DFT results

Compound	Symmetry	System	Method	Remark	Result	experiment
cadmium selenide	P3$_{2}$21, No. 154	hydrogen at an interstitial site	a hydrogen-like model (on r²SCAN+rVV10's band mass)	a hydrogen-like estimate	ionization energy of the deepest defect level, measured from the nearer band edge 0.00 eV; defect donor level below the conduction band edge 0.00 eV	-
zinc-blende magnesium selenide	-	-	r²SCAN+rVV10	-	volume per atom 26.0 Å3/atom	-
Na$_{3}$InS$_{3}$	C2/c, No. 15	-	r2SCAN meta-GGA	-	ρ 2.65 g/cc; energy relative to competing phases 5 meV/atom; E$_{coh}$ 3.26 eV/atom	-
HfNiBi(110) surface	F-43m, No. 216	no spin	r²SCAN+rVV10	-	specific surface energy 1.06 J m⁻²	-
KSmO2	R-3m	-	HSE06 hybrid DFT	4f levels left out	calculated bandgap 5.28 eV	-
CePt2Be2N	I4/mmm	-	r2SCAN meta-GGA	-	volume per atom 14.1 Å3/atom	-
Ba7B4Se13	C2/c	-	r²SCAN+rVV10	-	ρ 4.89 g/cc; energy relative to competing phases -34 meV/atom; E$_{coh}$ 4.70 eV/atom	-
monoclinic vanadium(III) oxide	-	-	r²SCAN+U+rVV10	-	modulus of elasticity in shear 97 GPa; elastic modulus 255 GPa	V2O3 (α-Al2O3 type (trigonal), R-3c): shear modulus = 80.18 GPa (single crystal, 273 K, Hill average, ultrasonic pulse)
M′-neodymium tantalate	-	-	r2SCAN meta-GGA	4f moments left out	net spin moment 0.00 Bohr magnetons per atom	-
Sc3Bi2P	P-3m1	-	r2SCAN meta-GGA	-	formation energy from the elements -1.08 eV/atom	-
AgAuAl2O4	P-6m2	-	r2SCAN meta-GGA	-	ρ 7.93 g/cc; energy relative to competing phases 11 meV/atom; E$_{coh}$ 5.24 eV/atom	-
Na3LiTeO5	P-1	-	r²SCAN+rVV10	-	ρ 4.10 g/cc; energy relative to competing phases -3 meV/atom; E$_{coh}$ 3.98 eV/atom	-
CuGeAsS(121) surface	I2$_{1}$2$_{1}$2$_{1}$, No. 24	-	r2SCAN meta-GGA	-	specific surface energy 0.51 J m⁻²	-
Sc2SbTe	P63/mmc	-	r2SCAN meta-GGA	-	volume per atom 25.6 Å3/atom	-
CsNb3O8	P21/m	-	r2SCAN meta-GGA	-	ρ 4.46 g/cc; energy relative to competing phases 57 meV/atom; E$_{coh}$ 6.36 eV/atom	-
Y$_{3}$MgN	Pm-3m, No. 221	-	r2SCAN meta-GGA	-	ρ 4.36 g/cc; energy relative to competing phases 2 meV/atom; E$_{coh}$ 4.60 eV/atom; DOS at the Fermi level 0.78 per eV per atom	-
AgAu5Si	P4/mmm	(113) surface	r2SCAN meta-GGA	-	WF 4.98 eV	-
BiSbTe2S	R3m	-	r²SCAN+rVV10	-	vacuum level offset ΔE$_{vac}$ between the two sides of an isolated layer 0.13 eV	-
Nb$_{2}$Co$_{12}$P$_{7}$	P-6, No. 174	double counting: fixed, kelvin: 600	r²SCAN+DMFT at 600 K with a fixed double counting, paramagnetic	-	band gap of the paramagnetic state from DMFT 0.0 eV	-
CuZr$_{32}$Te$_{31}$	Cm, No. 8	-	r2SCAN meta-GGA	-	volume per atom 24.6 Å3/atom	-
Mn2FeGe	F-43m	(110) surface	r2SCAN meta-GGA	on (110), next to Mn	r2SCAN NH$_{3}$* dissociation barrier 0.99 eV; NH$_{3}$ dissociation barrier starting from the gas-phase molecule at the r2SCAN level 0.13 eV; DFT-r2SCAN transition-state energy for bond cleavage in NH$_{3}$ 0.133 eV	-
Fe$_{4}$Al$_{3}$	I4/mmm, No. 139	-	r2SCAN meta-GGA	-	incompressibility 142 GPa	-
Mg3TeSe2	Cmc21	(100) surface	r²SCAN+rVV10	-	specific surface energy 0.53 J m⁻²	-
Li4Sn3Se8	C2/m	-	r2SCAN meta-GGA	-	modulus of elasticity in shear 24 GPa; elastic modulus 59 GPa	-